Calculated properties

beta1-Ni3Si; r2SCAN; ΔHf: -0.44 eV atom⁻¹ [experiment: formation enthalpy -35.5 kcal/mol, or -0.385 eV/atom (β', cubic)]